{"formula": "triclinic C18H24N2O10S2", "sg": "P-1", "xc": "r2SCAN+rVV10", "volume [Å³/atom]": 8.8}
{"formula": "Pd3S2", "sg": "R32", "xc": "r2SCAN", "field gradient Vzz (S) [×10²¹ V/m²]": 1.46, "field gradient's asymmetry (S)": 0.00, "quadrupole coupling size (S) [MHz]": 2.45, "highest NQR line (S) [MHz]": 1.22}
{"formula": "hexagonal Sc2RuZn3", "sg": "P6_3/mmc", "xc": "r2SCAN", "theoretical band gap [eV]": 0.00}
{"formula": "hexagonal Ti5Sb3", "sg": "P6_3/mcm", "xc": "r2SCAN", "resistivity times mean free path along worst axis [×10⁻¹⁶ Ω m²]": 39.0, "spin polarisation of current [%]": -35}
{"formula": "triclinic KGeH2", "sg": "P1", "xc": "r2SCAN shifted to the HSE06 gap", "theoretical onset above band gap [eV]": 0.03, "onset of direct absorption at 10 per μm [eV]": 2.79, "direct absorption at 589 nm [per μm]": 0.00, "efficiency of an ideal solar cell 0.5 μm thick by direct absorption [%]": 10.5}
{"formula": "hexagonal Zr3Cu2AuAl3", "sg": "P-62m", "xc": "r2SCAN", "unscreened plasma energy of free electrons [eV]": 1.61, "least unscreened plasma energy over polarisations [eV]": 1.38, "lowest plasmon [eV]": 15.46, "sunlight absorbed by an opaque piece [%]": 44, "daylight through a 10 nm film [%]": 22, "width of hyperbolic range [eV]": 0.00}
{"formula": "orthorhombic NiRuRh2", "sg": "Pmmm", "case": "99Ru Mössbauer spectroscopy", "xc": "r2SCAN", "isomer shift against Ru metal (Ru) [mm/s]": -0.02, "quadrupole coupling (Ru) [mm/s]": 0.09, "field gradient Vzz (Ru) [×10²¹ V/m²]": 1.19, "field gradient's asymmetry (Ru)": 0.35}
{"formula": "K3NaFeCl6", "sg": "C2/c", "measured": "K3NaFeCl6 (rinneite, R-3c): density = 2.3 g/cm³", "xc": "r2SCAN+U+rVV10", "remark": "elastically unstable", "density [g/cm³]": 2.43}
{"formula": "FeBrCl2", "sg": "Imma", "xc": "r2SCAN+U+rVV10", "hole mass (along a) [m_e]": 0.48, "hole mass (along c) [m_e]": 3.0, "hole mass (along b) [m_e]": 35}
{"formula": "triclinic Cu9Ti2O6(B2O5)2(BO3)2", "sg": "P-1", "xc": "r2SCAN", "bulk over shear modulus": 1.97, "longitudinal sound speed [km/s]": 5.30, "transverse sound speed [km/s]": 2.92, "mean sound speed [km/s]": 3.25, "Debye temperature [K]": 435, "minimum lattice thermal conductivity [W/(m K)]": 1.3}
{"formula": "orthorhombic BaSr2Ge4", "sg": "Immm", "xc": "r2SCAN", "formation energy [eV/atom]": -0.65}
{"formula": "hexagonal Mg3NiRh2Zn3", "sg": "P-62m", "xc": "r2SCAN", "volume [Å³/atom]": 14.8}
{"formula": "monoclinic La2PtGe2", "sg": "C2/m", "xc": "r2SCAN", "nearest neighbours (Ge–Ge) [Å]": 2.51, "nearest neighbours (Pt–Ge) [Å]": 2.55, "nearest neighbours (La–Pt) [Å]": 3.05, "nearest neighbours (La–Ge) [Å]": 3.12}
{"formula": "orthorhombic Nb3CP", "sg": "Cmcm", "xc": "r2SCAN", "resistivity times mean free path along worst axis [×10⁻¹⁶ Ω m²]": 18.8}
{"formula": "tetragonal BaMg30MnO32", "sg": "P4/mmm", "xc": "r2SCAN+U shifted to the HSE06 gap", "refractive index at long wavelengths": 1.73, "electronic permittivity": 2.99, "refractive index at 589 nm": 1.75, "birefringence at long wavelengths": 0.001, "birefringence at 589 nm": 0.001, "Abbe number": 58}
{"formula": "orthorhombic Na2Zn2Si2O7", "sg": "Ama2", "xc": "r2SCAN", "hole mass (along c) [m_e]": 2.4, "hole mass (along b) [m_e]": 7.3, "hole mass (along a) [m_e]": 18}